DFT results

When the BAlAsSb(112̄0) surface (P3m1) (d_slab = 3.8 Å) is calculated with LDA, the ionisation energy is 5.27 eV.
We ran PBEsol on Ba2HfNbO6 (P4/mmm) and found that its mean density of states in a window of roughly ±0.4 eV centred on E_F is 0.202 states/eV per atom.
We ran MACE-MPA-0 (machine-learned potential) on AuCu4 (R-3m) and found that its atomic volume is 13.6 Å^3/atom.
We ran PBE+D3(BJ) on a sheet of beta-InSe (P63/mmc) (1 layer) and found that its heat of formation is -0.41 eV/atom.
Experimentally, bulk AgGaO2 (α, R-3m) has a band gap of 2.4 eV. We ran PBEsol on the delafossite AgGaO₂(101̄0) surface (R3̄m) (d_slab = 5.2 Å) and found that its calculated band gap is 0.00 eV.
We ran r2SCAN on the (112̄0) surface of Co-Al compound CoAl₃ (R3̄m) (d_slab = 8.4 Å) (remark: doubtful: it includes the strain energy of another functional's geometry) and found that its surface energy σ is 1.48 J m-2.
When the (001) surface of eta carbide (Fe₂C) (d_slab = 7.0 Å) is calculated with CHGNet 0.3.0 (machine-learned potential), the surface energy σ is 1.83 J m-2.
When a sheet of lead tin oxide Pb₂SnO₃ (P2₁/m) (1-layer) is calculated with HSE06@PBE, the ionisation energy is 5.15 eV.
We ran r2SCAN on the Na₃SbS₄(001) surface (I4̄3m) (d_slab = 14.2 Å) and found that its surface energy σ is 0.27 J m-2.
When a sheet of tetradymite (Bi₂Te₂S) (R3̄m) (2L) is calculated with PBE+D3(BJ), the ionisation energy is 5.08 eV.
When NiSi (Pnma) is measured, the work function is 4.7 eV. We ran PBE on the (110) surface of NiSi (Pmmn) (8.9 Å film) and found that its work function φ is 4.77 eV.
When the Ge₃Si₂C(100) surface (Imm2) (d_slab = 5.5 Å) is calculated with r2SCAN, the mean density of states in a window of roughly ±0.2 eV centred on E_F is 0.341 states/eV per atom.
We ran PBE on the (001) surface of sodium lutetium oxide NaLuO₂ (I4₁/amd) (d_slab = 7.5 Å) and found that its EA is 1.54 eV.
When a sheet of MoSeTe (P3̄m1) (1-layer) is calculated with PBE0@PBE, the calculated band gap is 2.52 eV.
When Cl substituting for N (next to 2 Hf and 4 Zr) in HfZr3N4 (Imm2) (12.5% Cl) is calculated with PBEsol, the mean density of states in a window of roughly ±0.4 eV centred on E_F is 0.332 states/eV per atom.
We ran LDA on a neutral missing Mn atom (11-fold site) in manganese phosphide Mn₃P₂ (C2/m) (30-atom supercell) and found that its mean density of states in a window of roughly ±0.4 eV centred on E_F is 0.974 states/eV per atom, its spin polarisation near the Fermi level is -9.42 %, its total spin moment per cell is 22.77 Bohr magnetons and its maximum site-projected spin moment is 2.408 Bohr magnetons.
We ran PBEsol on the (001) surface of Cu-Au compound CuAu₂ (C2/c) (d_slab = 6.8 Å) and found that its mean density of states in a window of roughly ±0.2 eV centred on E_F is 0.267 states/eV per atom.
We ran LDA on the titanium cobalt nickel silicide TiCoNiSi₆ (P3m1) and found that its mean density of states in a window of roughly ±0.4 eV centred on E_F is 0.285 states/eV per atom.
We ran MACE-MPA-0 (machine-learned potential) on Pd₆Ge₂Si (P6̄2m) and found that its atomic volume is 15.1 Å^3/atom.
When Zr substituting for Th in thorium bismuth selenide ThBiSe (P4/nmm) (on 1 of 8 sublattice sites) is calculated with r2SCAN (remark: doubtful: the result may have an error that comes from the set-up or the analysis), the ⟨d⟩ from the doped site to its 9 NNs is 3.278 Å.
We ran PET-MAD-S 1.6 (machine-learned potential) on Ir₄Pd₂ZnCuB₄ (P1) and found that its G_H is 74.39 GPa, its E_Hill is 200.4 GPa, its maximum zone-centre phonon frequency ω_max of the modelled cell is 792.8 cm-1 and its excess enthalpy over a mechanical mixture of Cc Ir₂PdCuB₂ and Cc Ir₂PdZnB₂ is -4.034 meV/atom.
We ran PBE on a neutral N-on-C antisite in CrMo3C2N2 (P-6m2) (32-atom cell) and found that its mean density of states in a window of roughly ±0.4 eV centred on E_F is 0.419 states/eV per atom.
We ran PBE on the Ge₂SiN₄(010) surface (P2₁/m) (d_slab = 6.0 Å) and found that its EA is 4.75 eV.
We ran RPBE on the nickel ruthenium silicide NiRuSi₄ (P4/mmm) (remark: doubtful) and found that its mean density of states in a window of roughly ±0.4 eV centred on E_F is 0.364 states/eV per atom.